Simulation summary

With GFN1-xTB (tight binding), we obtain for Ti3Se5 in No. 15 a density of states within about 0.4 eV of the Fermi energy of 2.430 states/eV per atom. With r2SCAN+D3(BJ), we obtain for MgCdSn4O6 in Pm (+1% biaxial strain in the (001) plane) a maximum first-shell bond length around magnesium of 2.044 Å and a lattice strain perpendicular to the (001) planes of -1.124 %. Calculations on Pd2Co3Ni2 in No. 160 (-1% biaxial strain in the (11-20) plane) with DFT (r2SCAN) yield a magnetic moment per atom of 1.1 μB/atom. With r2SCAN+rVV10, we obtain for PtTaNbTe6 in Cm (+3% biaxial strain in the (001) plane, other dimensions held) a mean nearest-neighbour (NN) spacing of 2.721 Å, a d_min(Te–first shell) of 2.617 Å and a maximum first-shell bond length around tellurium of 2.955 Å. With DFT (r2SCAN), we obtain for Sn5Se7 in C2/m (remark: doubtful: the average over energy may be far from the value at the Fermi level itself, and can even change the other way) a density of states within about 0.4 eV of the Fermi energy of 0.232 states/eV per atom. Calculations on C5H9Br4Hg2NO2 in No. 1 (on the lattice of C5H9Cl4Hg2NO2) with r2SCAN+D3(BJ) yield a hole conductivity effective mass (directional harmonic mean) of 1.318 m_e. With DFT (r2SCAN), we obtain for Mg2Cd2Zn3S7 in Cm a formation energy from the elements of -1.1 eV/atom. Calculations on Rb2SBr4 in No. 139 (+3% shear strain between [100] and [001]) with evGW@r2SCAN yield a calculated smallest direct gap of 5.185 eV. With SevenNet-l3i5 (machine-learned potential), we obtain for AgCu2PbSe4 in No. 121 (remark: without LO-TO splitting) a highest phonon wavenumber at q = 0 (without LO–TO splitting) of 190 1/cm. With SevenNet-l3i5 (machine-learned potential), we obtain for LiTaO3 in R-3c a stiffness matrix element C44 of 98.12 GPa, a Poisson's ratio from the Hill-averaged bulk and shear moduli of 0.254, a vL (polycrystal) of 6.169 km/s, an isotropic aggregate VS of 3.543 km/s and an elastic Debye temperature θD of 527.0 K. When LiTaO3 (R3c) is measured, the longitudinal speed of sound is 6.19 km/s. When LiTaO3 (trigonal, R3c) is measured, the Poisson's ratio is 0.207 (298 K, Hill average of single-crystal elastic constants), the transverse speed of sound is 3.514 km/s (298 K, Hill average of single-crystal elastic constants) and the Debye temperature is 527.6 K (298 K, from elastic constants, Hill average of measured adiabatic single-crystal elastic constants). Calculations on CsHgTlCl6 in No. 149 (+2% uniaxial strain along [11-20]) with DFT (PBEsol) yield a me* of 0.85 m_e. Calculations on CrPd9Ag2 in No. 123 (spins alternating (001) planes) with DFT (r2SCAN) yield a calculated E_gap of 0.0 eV. Calculations on Cs2Ba2STe2 in No. 12 with DFT (r2SCAN) yield a me* of 0.30 m_e. With DFT (r2SCAN), we obtain for ScRuAl5 in No. 123 a density of states within about 0.2 eV of the Fermi energy of 0.351 states/eV per atom, a Hill shear modulus of 71.70 GPa, a Hill-averaged Young's modulus of 176.3 GPa, a stiffness matrix element C11 of 214.1 GPa, a stiffness matrix element C12 of 34.97 GPa and a stiffness matrix element C13 of 72.97 GPa. Calculations on Ce3Ni2B2N3 in No. 139 (+1% biaxial strain in the (001) plane, other dimensions held) with hybrid DFT (HSE06) yield a density of states within about 0.2 eV of the Fermi energy of 0.548 states/eV per atom. Calculations on Na4CuCl5 in No. 160 with hybrid DFT (HSE06) yield a calculated E_gap of 3.1 eV. Calculations on VCu3 in No. 221 with PET-OMat-S (machine-learned potential) yield a lowest ω_opt(Γ) (< 0 if imaginary) of 111.8 1/cm. Calculations on Sm4SnPTe2 in No. 10 (on the lattice of La4SnPTe2) with DFT (PBEsol) yield a density of states within about 0.2 eV of the Fermi energy of 5.039 states/eV per atom, a degree of spin polarisation around EF of 87.85 % and a highest spin moment of any atom of 5.510 Bohr magnetons. With r2SCAN0, we obtain for Li6PO5F in F-43m a calculated E_gap of 8.4 eV. Calculations on double perovskite Ba2ZnWO6 with DFT (PBEsol) yield a K0 of 143 GPa. With DFT (PBEsol), we obtain for Mn2RuAuSb2 in No. 115 an average volume per atom of 19 Å³ per atom. With DFT (r2SCAN), we obtain for NbVMo4 in No. 11 (-1.2% biaxial strain in the (001) plane) an average volume per atom of 15 Å³ per atom. With M06-SX, we obtain for Pd6Si in P4/mmm (at 6 GPa) a calculated E_gap of 0.0 eV. With MS2, we obtain for diamond cubic Sn a calculated E_gap of 0.0 eV. In the lab, it shows a band gap of 0.0 eV (α (gray tin), zero-gap).